compound; space group; method; resistivity times mean free path, ρλ (along c) [10⁻¹⁶ Ω m²]
trigonal Zn2In2MgSr; P-3m1; r²SCAN; 21.86